Zr3C2H (P-3m1) by r2SCAN => density 6.37 g/cm³, energy above competing phases 79 meV/atom, cohesive energy 6.62 eV/atom, states at Fermi level 0.38 per eV per atom
Sc11Mg9Rh4 (Cmmm) by r²SCAN, for the best-conducting or the mean polarisation => energy of the lowest plasmon for the best-conducting or the mean polarisation 12.12 eV
potassium barium copper telluride KBaCu2Te4 (I4mm), (105)-oriented surface by PBEsol (remark: perhaps lowered by a distortion) => surface energy 0.3 J/m²
chalcopyrite MgGeAs2 by strained cells' levels (r²SCAN, without spin-orbit coupling) => electrons' deformation potential 5.7 eV